Within r2SCAN, KP3O8 (P-3) is found to have an E_hull of 11 meV atom⁻¹, a cohesive energy of 5.06 eV atom⁻¹ and a volumetric mass density of 2.90 g/cm3.

Ru2Y2Si2C (C2/m) was studied in r2SCAN, where its ρλ product along the least favorable axis equals 30.8 ×10⁻¹⁶ Ω m².

Sr3PdGa10O20 (C2/m) was studied in r2SCAN, where its avg. Bader vol. (Sr) equals 18.2 Å^3, its avg. Bader vol. (Pd) equals 10.8 Å^3, its avg. Bader vol. (Ga) equals 8.4 Å^3 and its avg. Bader vol. (O) equals 14.5 Å^3.

Within r²SCAN+U, Pu2SrCs3Br9 (P-3m1) is found to have a dNN(Pu–Br) of 2.97 Å, a dNN(Sr–Br) of 2.98 Å and a dNN(Cs–Br) of 4.16 Å.

dipotassium ditelluride (K2Te2) (P-62m) was studied in r²SCAN+rVV10, where its E_hull equals 22 meV atom⁻¹, its cohesive energy equals 2.71 eV atom⁻¹, its volumetric mass density equals 3.31 g/cm3 and its spin-orbit-corrected formation energy per atom equals -0.987 eV atom⁻¹.

B1 yttrium monoantimonide was studied in r²SCAN+rVV10, where its dNN(Y–Sb) equals 3.09 Å.

Sr2Si2Se5 (P21/c) was studied in r²SCAN+rVV10, where its avg. Bader vol. (Sr) equals 19.5 Å^3, its avg. Bader vol. (Si) equals 11.0 Å^3 and its avg. Bader vol. (Se) equals 34.1 Å^3.

SnPtTe (P213) was studied in r²SCAN shifted to the HSE06 gap + SOC, where its direct optical absorption coefficient α at λ = 589 nm equals 54 per μm and its η_max of an ideal 0.5 μm thick solar cell (direct transitions only) equals 3.4 %.

Ti2PtAl (P4/mmm) was studied in r2SCAN, where its G-modulus equals 58.8 GPa, its Young's modulus (Y) equals 157 GPa, its Poisson's coefficient ν equals 0.34, its volumetric mass density equals 8.46 g/cm3, its bulk modulus equals 159 GPa and its universal elastic anisotropy index equals 3.5.

CuRh2Sb (Fm-3m) was studied in r2SCAN, where its Rh 4d orbital occupancy per atom equals 8.6, its occupied Rh 4d band center relative to the Fermi level equals -3.00 eV, its Cu 3d orbital occupancy per atom equals 9.8, its occupied Cu 3d band center relative to the Fermi level equals -2.81 eV, its Sb 5s orbital occupancy per atom equals 1.5 and its occupied Sb 5s band center relative to the Fermi level equals -11.36 eV.

Sn4CuNi3Sr2 (P-4m2) was studied in r2SCAN, where its volumetric mass density equals 7.04 g/cm3.

Within r²SCAN+rVV10, U3CaRb4S12 (Im-3m) is found to have an average Rb Bader charge of 0.85 e, an average Ca Bader charge of 1.51 e, an average U Bader charge of 2.17 e and an average S Bader charge of -0.95 e.

CoFe3Ta2 (R-3m) was studied in r2SCAN, where its C11 equals 337 GPa, its C12 equals 149 GPa, its C13 equals 124 GPa, its C33 equals 370 GPa, its C44 equals 63.7 GPa and its C14 equals 11.6 GPa.

PdNaRbSb2 (Cmcm) was studied in r²SCAN+rVV10, where its unscreened plasma frequency equals 1.96 eV, its vF,rms equals 4.61 ×10⁵ m/s, its figure of merit ρ0λ equals 60.7 ×10⁻¹⁶ Ω m², its minimum plasma frequency equals 0.38 eV, its largest principal value of ωp equals 2.61 eV and its figure of merit ρλ along the optimal transport axis equals 38.1 ×10⁻¹⁶ Ω m².

Within r2SCAN, sodium biselenate (NaHSeO4) (P21/c) is found to have a hole mass 2° off the c-axis of 6.0 m_0 and a hole effective mass along the b axis of 21 m_0.

Within r2SCAN, Zr4IrC2 (Cmcm) is found to have an average Zr Bader charge of 1.67 e, an average Ir Bader charge of -2.43 e and an average C Bader charge of -2.13 e.

AgK2Cs3Cl6 (C2/m) was studied in r²SCAN+rVV10, where its dNN(Ag–Cl) equals 2.85 Å, its dNN(K–Cl) equals 3.11 Å and its dNN(Cs–Cl) equals 3.36 Å.

Ra3PoSe2 (P-3m1) was studied in HSE06, where its theoretical energy band gap equals 2.34 eV.

Within r2SCAN, VLa2LiO6 (P-1) is found to have a C45 of 7.1 GPa, a C46 of -2.9 GPa and a C56 of 2.0 GPa.

Bi4Pd15Ca (P4/mmm) was studied in r2SCAN, where its interband ε2 at 0.5 eV equals 85, its interband ε2 at 0.75 eV equals 45, its interband ε2 at 1 eV equals 35, its interband ε2 at 1.25 eV equals 29, its interband ε2 at 1.5 eV equals 28 and its interband ε2 at 2 eV equals 34.

CaHBr2 (C2/m) was studied in r²SCAN+rVV10 shifted to the HSE06 gap, where its direct absorption edge (α = 1 μm⁻¹) equals 6.51 eV, its theoretical absorption onset energy minus bandgap equals 0.37 eV, its direct absorption edge (α = 10 μm⁻¹) equals 6.72 eV, its direct optical absorption coefficient α at λ = 589 nm equals 0.00 per μm and its η_max of an ideal 0.5 μm thick solar cell (direct transitions only) equals 0.0 %.

Within r2SCAN, ZnAu4Ba5 (P4/mmm) is found to have a compression modulus of 33 GPa.

Within r2SCAN, Au4Mg3Ca (P4/mmm) is found to have a theoretical energy band gap of 0.00 eV.

Within r2SCAN, Yb2Sn2O7 (Fd-3m) is found to have a magnetization of 0.17 T.